DFT results

α-cristobalite SiO2(101) surface with 4.9 single silanol groups per nm², band of the symmetric C-H stretch of CH3 bonded to In (2 modes per cell) at the reacting site after the step O-H* + InMe3 → O-InMe2* + CH4, 1.6 nm² supercell by DFT (PBEsol) (remark: such values missed their lab check in r2SCAN+rVV10; the product may have lower forms) -> intensity-weighted band centre (harmonic) 2973 cm-1
gaseous LuF2⁻, singlet, anion of: lutetium difluoride by ωB97X-D3(BJ) -> harmonic wave number ν̃ of vibration 1 of 3 in order of increasing energy 102 cm-1, harmonic wave number ν̃ of vibration 2 of 3 in order of increasing energy 499 cm-1, harmonic wave number ν̃ of vibration 3 of 3 in order of increasing energy 518 cm-1
germanium (100)-(2×1) surface with one OH group and one hydrogen atom per dimer and the groups lined up on one side of the row, band of the torsion of OH bonded to Ge (2 modes per cell), 1.3 nm² supercell by r2SCAN+rVV10 -> intensity-weighted band centre (harmonic) 326 cm-1, harmonic wavenumber after deuteration (H → D) 233 cm-1
beta-Si3N4, (Al_{Si}–H_{i}) defect complex, charge 0, C1 symmetry, local vibrational mode: the 3rd highest of 5, a bend or wag of H across its bond to N by HSE06 at r2SCAN's lattice -> harmonic frequency ω 1243 cm-1
sapphire (Al2O3), (N_{O}–H_{i}) defect complex, charge +1, C1 symmetry, local vibrational mode: the highest of 2, mainly a stretch of N-H by PBEsol at r2SCAN's lattice -> harmonic frequency ω 3127 cm-1
monoclinic ZrO2 [P21/c], interstitial C, charge +4, C1 symmetry, local vibrational mode: the 3rd highest of 4, mostly of atoms other than the defect's C by RPBE at r2SCAN's lattice (remark: its lab check passed, but had no case like this; the structure may be metastable in r2SCAN) -> harmonic frequency ω 1061 cm-1
zinc-blende GaAs [F-43m], P on Ga's site, charge +1, Td symmetry, local vibrational mode: the only one, 3-fold degenerate by RPBE at r2SCAN's lattice (remark: the cell may be too small; may lie within the host's longitudinal optical band) -> vibrational wavenumber in the harmonic approximation using a cell with 64 sites and a single k point 303 cm-1
gaseous AlHFCl, name: chlorofluorohydridoaluminium by ωB97X-D3(BJ) -> harmonic wave number ν̃ of vibration 1 of 6 in order of increasing energy 212 cm-1, harmonic wave number ν̃ of vibration 2 of 6 in order of increasing energy 479 cm-1, harmonic wave number ν̃ of vibration 3 of 6 in order of increasing energy 537 cm-1, harmonic wave number ν̃ of vibration 4 of 6 in order of increasing energy 666 cm-1, harmonic wave number ν̃ of vibration 5 of 6 in order of increasing energy 862 cm-1, harmonic wave number ν̃ of vibration 6 of 6 in order of increasing energy 2047 cm-1